Calculated properties

With DFT-PBEsol, we obtain for trigonal CdAg3KC6N6 (P312, trigonal) an a of 6.754 Å and a length of lattice vector c of 8.389 Å.